First-principles data

| Compound | Symmetry | System | Functional | Remark | Result |
|---|---|---|---|---|---|
| GaAlBN3 | Cmc21 | neutral N vacancy (site 1 of 3), 24-atom cell | r2SCAN+D3(BJ)-ATM | doubtful | total magnetic moment per cell 0.500 μB; largest atomic spin magnetic moment 0.050 μB |
| hexagonal RhIrMg4Ge2 | P-6m2 | - | PET-OMat-S (machine-learned potential) | - | K0 93 GPa |
| MnFe3PtNi3 | P4mm | (110) surface, 3.7 Å film | PBEsol | - | D(E) averaged from about 0.2 eV below to about 0.2 eV above EF 1.034 states/eV per atom; largest atomic spin magnetic moment 3.684 μB |
| monoclinic Pb7SSe4Te2 | C2/m | neutral interstitial lithium atom, 42-atom cell, chemical potentials of the pure elements | optB88-vdW | doubtful: it includes the strain energy of another functional's geometry | formation enthalpy -0.1 eV |
| rhombohedral NbCu3S3Se | R3m | magnesium-for-copper substitution, 1 out of 12 | r2SCAN | - | total magnetic moment per cell 1 μB; largest atomic spin magnetic moment 0.286 μB |
| Hg2STe | I-42d | Br substituting for S, 1 in 8 | r2SCAN | - | ΔE_sub -0.2 eV |
| tetragonal Pt3Co | I4/mmm | zinc-for-cobalt substitution, 1 out of 8 | vdW-DF2 | doubtful: it includes the strain energy of another functional's geometry | ΔE_sub -0.7 eV |
| tetragonal Hg3CdTe4 | I-42m | - | PET-MAD-S 1.6 (machine-learned potential) | - | single-crystal elastic constant C44 15.33 GPa; νH 0.390; polycrystalline longitudinal sound velocity 2.655 km s⁻¹; speed of sound (shear waves, polycrystal) 1.127 km s⁻¹; θD^el 115.5 K |
| trigonal AlSiO3 | P-31m | (10-10) surface plane, 4.1 Å thick | r2SCAN+D4 | - | conduction band minimum below the vacuum level 2.2 eV |
| TiRu2Si | Fm-3m | (110) surface, 6.3 Å film | HISS | - | vacuum work function 4.4 eV |
| tetragonal U2N2Te | I4/mmm | - | PBEsol | - | D(E) averaged from about 0.2 eV below to about 0.2 eV above EF 1.451 states/eV per atom; spin polarisation near the Fermi level 97.98 %; largest atomic spin magnetic moment 1.462 μB |
| YCo2BGe | I4mm | (100) surface, 3.7 Å film | r2SCAN+rVV10 | - | vacuum work function 4.0 eV |
| tetragonal Zn4Nb3Ta | I4mm | - | HSE03 | - | D(E) averaged from about 0.4 eV below to about 0.4 eV above EF 0.709 states/eV per atom; energy of mixing ΔE_mix (reference states: TaZn and NbZn, both in space group P4/nmm) -0.193 meV per atom |
| orthorhombic ScGe2 (scandium digermanide) | Cmcm | (100) surface plane, 3.9 Å thick | LDA | - | vacuum work function 4.3 eV |
| tetragonal ZnPd14Sc | P4/mmm | neutral zinc-on-palladium antisite (site 3 of 5), calculated in a cell of 32 atoms | r2SCAN | - | D(E) averaged from about 0.4 eV below to about 0.4 eV above EF 0.965 states/eV per atom |
| orthorhombic CdCu2SiS4 | Pmn2_1 | vanadium-for-cadmium substitution, 1 out of 4 | PET-OMat-S (machine-learned potential) | - | ΔE_sub 0.6 eV |